When Fe3Co2Ni7 [Pmmm] is calculated with MACE-MPA-0 (machine-learned potential), the bulk modulus B_0 is 202 GPa.

We ran PBE on CsKClI [R3m] ([1-100]–[0001] shear strain: +2.25%) and found that its total (electronic + ionic) dielectric constant is 6.